PBEsol run on tetragonal BaO2 in I4/mmm, +3% uniaxial strain along [110], other dimensions held finished: σ (uniaxial, tension positive) = 3.922 GPa
PBEsol run on C15 ZrZn2 in Fd-3m, -3% uniaxial strain along [001] (remark: doubtful) finished: σ (uniaxial, tension positive) = -5.081 GPa
PBE run on rhombohedral In2Ga2Sb3P in R3m, no. 160, +1.5% uniaxial strain along [11-20] finished: σ (uniaxial, tension positive) = 0.644 GPa
GFN1-xTB (tight binding) run on rhombohedral ordered In0.5Ga1.5O3 in R3, no. 146, +1.5% uniaxial strain along [0001] finished: σ (uniaxial, tension positive) = 2.173 GPa
PBE run on tetragonal Co4AgCu3 in I4/mmm, no. 139, +1.6% uniaxial strain along [001] (remark: doubtful) finished: σ (uniaxial, tension positive) = 2.179 GPa
PBEsol run on monoclinic OsSbS in P2_1/c, no. 14, +4.5% uniaxial strain along [100] finished: σ (uniaxial, tension positive) = 10.22 GPa
PBEsol run on tetragonal copper(II) sulphide (CuS) in P4_2/mmc, no. 131, +1.6% uniaxial strain along [100], other dimensions held (remark: doubtful) finished: σ (uniaxial, tension positive) = 1.678 GPa
PBE+D3(BJ) run on trigonal TiSn3S5Se3 in P3m1, no. 156, +2.4% uniaxial strain along [1-100], other dimensions held finished: σ (uniaxial, tension positive) = 2.719 GPa
PBEsol run on hexagonal CoCu in P-6m2, no. 187, +1% uniaxial strain along [11-20] (remark: doubtful) finished: σ (uniaxial, tension positive) = 2.205 GPa
PBEsol run on BaIn2 in P4/nmm, -3% uniaxial strain along [110] finished: σ (uniaxial, tension positive) = -1.334 GPa
PBEsol run on monoclinic RuCuAl4 in P2_1/m, no. 11, +1.5% uniaxial strain along [001] (remark: doubtful) finished: σ (uniaxial, tension positive) = 2.148 GPa
PBEsol run on RuNiCuAl in P4mm, +2% uniaxial strain along [001], other dimensions held (remark: doubtful) finished: σ (uniaxial, tension positive) = 5.063 GPa